| crystal | system | method | remark | result |
|---|---|---|---|---|
| rocksalt MgO with 4 Mg replaced by Be in a supercell of 16 formula units | single quasirandom cell, (001) film, biaxial strain ε∥ = 0%, SG P1 | r2SCAN+rVV10 | not checked against measurements | ECoN(Mg) 5.8; largest deviation of Mg from its ideal lattice site 0.25 Å; largest deviation of O from its ideal lattice site 0.30 Å |
| Pca2₁ Hf0.5Zr0.5O2 with 3.12% Mg on cation sites, compensated by vacancies on 1.56% of O sites | (111) thin film under -2% biaxial strain, one quasirandom Zr16Hf15MgO63 supercell | r2SCAN+rVV10 | - | ECN of Mg 5.5; mean bond length around Mg 2.081 Å; ECN of Hf 6.7; mean bond length around Hf 2.114 Å; ECN of Zr 6.7; mean bond length around Zr 2.130 Å |
| Mg-doped tetragonal (P42/nmc) Hf0.5Zr0.5O2 with Mg on 9.38% of cation sites and compensating vacancies on 4.69% of O sites | zero pressure, one Zr15Hf14Mg3O61 SQS | r2SCAN+rVV10 | - | ECN of Mg 5.6; mean bond length around Mg 2.123 Å; ECN of Hf 6.7; mean bond length around Hf 2.129 Å; ECN of Zr 6.8; mean bond length around Zr 2.157 Å |
| rocksalt MgO with 4 Mg replaced by Be in a supercell of 16 formula units | coherent (111) epilayer on VN, single SQS cell with P1 symmetry | r2SCAN+rVV10 | not checked against measurements; for one orientation of the dopants | ECoN(Mg) 5.8; largest deviation of Mg from its ideal lattice site 0.17 Å; largest deviation of O from its ideal lattice site 0.37 Å |